{"compound": "orthorhombic CaPtGa", "space_group": "Pnma", "method": "DFT-r2SCAN", "density [g/cm³]": 8.52, "energy above competing phases [meV/atom]": -25, "cohesive energy [eV/atom]": 4.52, "states at Fermi level [per eV per atom]": 0.55}
{"compound": "hexagonal Y4GeN3", "space_group": "P6_3/mmc", "method": "DFT-r2SCAN", "density [g/cm³]": 5.78, "energy above competing phases [meV/atom]": 75, "cohesive energy [eV/atom]": 5.98, "states at Fermi level [per eV per atom]": 0.14}
{"compound": "tetragonal BeZnGe2As4", "space_group": "I-42m", "method": "DFT-r2SCAN", "density [g/cm³]": 5.12, "energy above competing phases [meV/atom]": 15, "cohesive energy [eV/atom]": 3.29}
{"compound": "ZrNb2Al4", "space_group": "I4/mmm", "method": "DFT-r2SCAN", "density [g/cm³]": 5.20, "energy above competing phases [meV/atom]": 22, "cohesive energy [eV/atom]": 5.17, "states at Fermi level [per eV per atom]": 0.20}
{"compound": "trigonal CaBe2As2", "space_group": "P-3m1", "method": "DFT-r2SCAN", "density [g/cm³]": 3.92, "energy above competing phases [meV/atom]": -105, "cohesive energy [eV/atom]": 3.84}
{"compound": "orthorhombic SrAl2S4", "space_group": "Cccm", "method": "r2SCAN+rVV10", "density [g/cm³]": 2.75, "energy above competing phases [meV/atom]": 10, "cohesive energy [eV/atom]": 4.80}
{"compound": "tetragonal Fe5Ni6Ge", "space_group": "P4/mmm", "method": "DFT-r2SCAN", "density [g/cm³]": 8.61, "energy above competing phases [meV/atom]": 29, "cohesive energy [eV/atom]": 4.70, "states at Fermi level [per eV per atom]": 0.65}
{"compound": "Mg2InSbO6", "space_group": "R3", "lab value": "Mg2InSbO6 (rhombohedral Mg3TeO6 type, R-3): density = 5.43 g/cm³ (X-ray density)", "method": "DFT-r2SCAN", "density [g/cm³]": 5.65, "energy above competing phases [meV/atom]": -3, "cohesive energy [eV/atom]": 4.79}
{"compound": "monoclinic SrGa2O4", "space_group": "P2_1/c", "method": "DFT-r2SCAN", "density [g/cm³]": 4.81, "energy above competing phases [meV/atom]": -17, "cohesive energy [eV/atom]": 5.15}
{"compound": "TaNi", "space_group": "R-3m", "method": "DFT-r2SCAN", "density [g/cm³]": 14.26, "energy above competing phases [meV/atom]": 28, "cohesive energy [eV/atom]": 6.56, "states at Fermi level [per eV per atom]": 0.80}
{"compound": "monoclinic BaMg3GeAs", "space_group": "C2/m", "system": "spin polarisation off", "method": "DFT-r2SCAN", "density [g/cm³]": 3.78, "cohesive energy [eV/atom]": 2.93, "states at Fermi level [per eV per atom]": 0.189}